crystal, space group, theory, largest spin moment within a sphere [μB]
Hg2NiPoO6, R-3, r2SCAN+U, 1.67